First-principles data

| formula | case | functional | remark | result |
|---|---|---|---|---|
| In-Zn-O in the amorphous phase (In:Zn at. ratio 5:1) | In atom (bonded to 6 O; 2.92 Å from the defect) at interstitial H (charge +1; as a hydroxyl; nearest metals In at 2.6 Å, In at 2.7 Å, In at 2.8 Å, In at 2.9 Å and In at 3.1 Å) | LAK on r²SCAN geometries | such values missed their lab check, which had only other elements; a learned potential made the glass | ¹¹⁵In NMR quadrupolar coupling parameter C_Q -111 MHz |
| amorphous-phase In2O3 | In atom (bonded to 6 O; 3.75 Å from the defect) at an O vacancy holding two H (charge +2; as one H on metal and a hydroxyl; the missing O was bonded to 4 In; nearest metals In at 2.1 Å, In at 2.1 Å, In at 2.4 Å, In at 2.6 Å and In at 3.5 Å) | r²SCAN | such values missed their lab check, which had only other elements; a learned potential made the glass | ¹¹⁵In NMR quadrupolar coupling parameter C_Q -311 MHz; quadrupolar asymmetry parameter ηQ 0.32 |
| amorphous In-Zn oxide (In:Zn = 2:1) | In atom (bonded to 6 O; 3.89 Å from the defect) at an O vacancy holding two H (charge 0; as two H on metals; the missing O was bonded to 2 In and 2 Zn; nearest metals Zn at 2.1 Å, In at 2.3 Å, In at 2.5 Å, In at 3.0 Å and Zn at 3.3 Å) | r²SCAN | such values missed their lab check, which had only other elements; a learned potential made the glass; includes a lasting rearrangement of the glass | ¹¹⁵In NMR quadrupolar coupling parameter C_Q -76 MHz; quadrupolar asymmetry parameter ηQ 0.76 |
| In-Zn-O in the amorphous phase (In:Zn at. ratio 1:1) | In atom (bonded to 5 O; 2.88 Å from the defect) at an O vacancy holding one H (charge +1; as H on metal; the missing O was bonded to 3 In and 1 Zn; nearest metals Zn at 1.8 Å, In at 2.2 Å, In at 2.3 Å, In at 2.8 Å and In at 2.9 Å) | r²SCAN | such values missed their lab check, which had only other elements; a learned potential made the glass | ¹¹⁵In NMR quadrupolar coupling parameter C_Q 78 MHz; quadrupolar asymmetry parameter ηQ 0.51 |
| amorphous InGaZnO_x (In/Ga/Zn molar ratio 2/3/1) | In atom (bonded to 5 O at 2.04 to 2.32 Å), defect-free, melt-quenched sample 4 | HSE06 on r²SCAN geometries | such values missed their lab check, which had only other elements; a learned potential made the glass | ¹¹⁵In NMR quadrupolar coupling parameter C_Q -58 MHz |
| amorphous In-Ga oxide (In:Ga = 1:1) | In atom (bonded to 5 O at 2.12 to 2.22 Å), defect-free, quenched sample 5 | r²SCAN | such values missed their lab check, which had only other elements; a learned potential made the glass | ¹¹⁵In NMR quadrupolar coupling parameter C_Q 202 MHz; quadrupolar asymmetry parameter ηQ 0.51 |
| amorphous InGaZnO_x (In/Ga/Zn molar ratio 3/2/1) | In atom (bonded to 5 O; to 6 O without the defect; 3.45 Å from the defect) at an O vacancy with one H 6.8 Å away (charge +1; as H on metal; the missing O was bonded to 2 In, 1 Ga and 1 Zn; the metals nearest to the vacant site are Zn at 1.9 Å, In at 1.9 Å, Ga at 2.3 Å, In at 2.5 Å and In at 3.4 Å) | HSE06 on r²SCAN geometries | such values missed their lab check, which had only other elements; a learned potential made the glass; includes a lasting rearrangement of the glass | ¹¹⁵In NMR quadrupolar coupling parameter C_Q 141 MHz |
| amorphous In-Ga oxide (In:Ga = 2:1) | In atom (bonded to 6 O; 2.63 Å from the defect) at interstitial H (charge -1; as a hydroxyl; nearest metals In at 2.6 Å, In at 2.6 Å, In at 2.8 Å, In at 2.9 Å and In at 3.3 Å) | LAK on r²SCAN geometries | such values missed their lab check, which had only other elements; a learned potential made the glass; metals trap two of the electrons, and in HSE06 such forms are almost never as stable as charge +1 | ¹¹⁵In NMR quadrupolar coupling parameter C_Q 232 MHz |